Within HSE06 ΔSCF on r2SCAN+rVV10 geometries, a surface Hf atom (bonded to 4 O, and to Cl of the adsorbate; 0.9 Å below the adsorbate-free surface's top heavy atom) beside reacted SiMe3Cl (split into C3H9Si (on O) and Cl (on Hf)) on bare monoclinic HfO2(001) (coverage 0.95 per nm²) (remark: its lab check passed, but had no case like this; the surface is metastable, as it has a lower form; its calibration, in a metal, may not carry over; other products may be lower; less sure for a transition metal in a compound) is found to have a core-level Hf 4f7/2 binding energy (from the vacuum level of the adsorbate-free surface, calibrated to one measured line) of 22.11 eV.